Calculated properties

We ran BEEF-vdW on ZrTa2Ti3Sn3 (Amm2, #38) and found that its calculated energy gap is 0.00 eV.
When ScTi4In5 (P4/mmm) is calculated with optB88-vdW, the calculated energy gap is 0.00 eV.
We ran TM on FeRh4In5 (P4/mmm, #123) (cell parameters taken from FeCo4In5) and found that its calculated energy gap is 0.00 eV.
We ran HSE06 hybrid DFT on ε-Ti2N (P42/mnm) (+2.4% biaxial strain in the (100) plane) and found that its calculated energy gap is 0.00 eV.
We ran HSE06 hybrid DFT on Pb2Cd2SnSe5 (R3m, #160) (R3m ordered phase, 12% dissimilar pairs) and found that its calculated energy gap is 0.84 eV.
We ran r2SCAN meta-GGA on TiRh6Au2 (Immm, #71) and found that its calculated energy gap is 0.00 eV.
When InScCl6 (C2, #5) is calculated with HSE06+D3, the calculated energy gap is 4.91 eV.
We ran HSE06 hybrid DFT on MgSc2GeN4 (I-42m, #121) and found that its calculated energy gap is 4.00 eV.
We ran HISS on TiTaCo3Cu (R3m, #160) and found that its calculated energy gap is 0.00 eV.
When ordered Ta0.25Nb0.75Ni2 (P3m1, #156) (+1% (10-10) biaxial strain, out-of-plane dimension fixed) is calculated with r2SCAN meta-GGA, the calculated energy gap is 0.00 eV.
When Pb3YTe4 (Cmmm, #65) is calculated with DFT-LDA, the calculated energy gap is 0.00 eV.
When PbZrN2 (I-42d) (on the lattice of BaZrN2) is calculated with GLLB-SC, the calculated energy gap is 1.98 eV.
When 2H-tantalum disulfide (under biaxial strain of +1% in the (0001) plane) is calculated with HSE06+D3(BJ), the calculated energy gap is 0.00 eV.
We ran OFR2 on Ru2CuAl6 (C2/m, #12) (C2/m-ordered) and found that its calculated energy gap is 0.00 eV.
We ran HSE06 hybrid DFT on Mo3Au5 (Pmm2, #25) and found that its calculated energy gap is 0.00 eV.
We ran HSE06 hybrid DFT on PbSrBiSbO6 (F-43m) and found that its calculated energy gap is 2.22 eV.
We ran PBE0 on tetragonal silver indium selenide (under biaxial strain of +0.5% in the (110) plane) and found that its calculated energy gap is 1.57 eV. Experiment gives unstrained AgInSe2 (I-42d) a band gap of 1.2 eV.
When SnPt2S4Se2 (P3m1, #156) is calculated with LDA (VWN), the calculated energy gap is 0.40 eV.
When NbMo (Pm-3m, #221) is calculated with optB88-vdW, the calculated energy gap is 0.00 eV.
When Cu9Ni2Au (P4/mmm, #123) (cell parameters taken from Pd9Ni2Au) is calculated with DFT-LDA, the calculated energy gap is 0.00 eV.
When carbon dioxide-III (at 1 gigapascals) is calculated with HSE06+D3, the calculated energy gap is 8.41 eV.
We ran SCAN0 on FrMnBi (P4/nmm, #129) and found that its calculated energy gap is 1.61 eV.
When C2Br6Zn (P2_1/c, #14) (at 2 gigapascals) is calculated with r2SCAN+D3(BJ), the calculated energy gap is 2.35 eV.
When Rb4AuI2Cl (P-1, #2) is calculated with TM, the calculated energy gap is 3.01 eV.